Computed values

gaseous TiClBr, name: bromochlorotitanium; ωB97M-V//ωB97X-D3(BJ); spin degeneracy of the electronic ground state 3